Simulation summary

r2SCAN+rVV10 predicts that barium strontium titanium oxide (BaSrTi$_2$O$_6$) in R3m has a total magnetic moment per atom of 0.0 μB per atom.

HSE06+D3 gives orthorhombic CdP$_2$ a total magnetic moment per atom of 0.0 μB per atom.

r2SCAN+D4 gives YOF in P-3m1 a total magnetic moment per atom of 0.0 μB per atom.

r²SCAN predicts that Hf$_2$N$_2$S in P$\bar{3}$m1 has a total magnetic moment per atom of 0.0 μB per atom.

r²SCAN predicts that NaZn$_2$BO$_4$ in Pmn2$_1$ has a total magnetic moment per atom of 0.0 μB per atom.

r2SCAN+rVV10 gives sodium bismuth telluride (Na$_4$Bi$_2$Te) in C2/m a total magnetic moment per atom of 0.0 μB per atom.

HSE06+D3 gives molybdenum sulfide (MoS$_3$) in P$\bar{1}$ a total magnetic moment per atom of 0.0 μB per atom.

r²SCAN predicts that SrHgSn2O6 in R32 has a total magnetic moment per atom of 0.0 μB per atom.